Ca₂SnGeS₄ (P2/m), keeping the Ca₂SnGeSe₄ lattice
functional: evGW0@r2SCAN
calculated minimum direct energy gap: 2.139 eV

nickel arsenide (Ni₅As) (Cmmm)
functional: GGA-PBEsol
calculated bandgap: 0.0 eV

CaC₂N₂S₂ (C2/c)
functional: r2SCAN+SOC
formation energy from the elements: -0.6 eV per atom

Sr₂Ca₂Mg₂AsP₃ (Cm)
functional: r²SCAN
remark: without LO-TO splitting
highest phonon wavenumber at q = 0 (without LO–TO splitting): 344 1/cm

strontium calcium mercury germanide (SrCa₃Hg₂Ge₂) (P-4m2)
functional: r²SCAN
formation energy from the elements: -0.7 eV per atom

KGe₂H₃O₅ (P1)
functional: HSE
minimum optical phonon frequency ω_min at the Γ point (imaginary modes negative): 54.64 1/cm

gallium scandium indium nitride (GaScInN₃) (Imm2)
functional: r2SCAN+rVV10
formation energy from the elements: -0.8 eV per atom

Ca-Fe compound Ca₄Fe (Pm-3m)
functional: r2SCAN+SOC
near-Fermi-level density of states (DOS, window half-width ≈ 0.2 eV): 0.655 states/eV per atom
maximum local spin moment: 2.781 μB
highest atom-resolved orbital moment mL in absolute value: 0.053 μB